Calculated properties

At the DFT-PBEsol level, PdAl (P2₁3, #198) shows a DOS within ~0.2 eV of E_F of 0.263 states/eV per atom.
At the DFT-r2SCAN level, the (11-20) surface of δ-WN (P-6m2) (8.6 Å film) shows a workfunction of 4.5 eV. When WN (phase not stated) is measured, the work function is 5 eV (capacitor top electrode material).
According to DFT-PBE, CaNi₂As₂ (100) (I4/mmm, #139) (8.2 Å film) has a workfunction of 4.1 eV.
According to PET-OMat-S (machine-learned potential), TiVSi₂ (Immm, #71) (remark: without LO-TO splitting) has a top zone-centre optical mode of 401 cm⁻¹.
At the revPBE+D3(BJ) level, delafossite copper indium oxide (101̄0) (R3̄m, #166) (5.8 Å film) (remark: doubtful: it includes the strain energy of another functional's geometry) shows a γ_surf of 1.5 J/m².
According to DFT-PBEsol, hafnium nitride (101̄0) (P6₃/mmc, #194) (10.8 Å film) has a γ_surf of 2.4 J/m².
According to DFT-r2SCAN, a (112̄0)-oriented slab of hafnium diboride (about 8 Å thick) has a DOS within ~0.2 eV of E_F of 0.397 states/eV per atom.
At the DFT-PBEsol level, Bi substituting for Si in NbSiC2 (R3m) (1 in 7) shows a DOS within ~0.4 eV of E_F of 0.385 states/eV per atom.
At the DFT-r2SCAN level, an ultrathin sheet of Bi₂InSbS₂Te₄ shows a length of lattice vector a of 4.190 Å, a b lattice parameter of 7.409 Å and a distance between the outermost atomic planes of 6.861 Å.
According to MACE-MPA-0+D3(BJ) (machine-learned potential), the (010) surface of HfZrO4 (Pc) (5.0 Å film) has a γ_surf of 1.7 J/m².
At the DFT-PBE level, CuPdSn₈ (C222, #21) shows a DOS within ~0.4 eV of E_F of 0.411 states/eV per atom.
At the PBE0@PBE level, Ga₂AlP₃ (010) (Imm2, #44) (11.7 Å film) shows an electron affinity (EA) of 3.8 eV.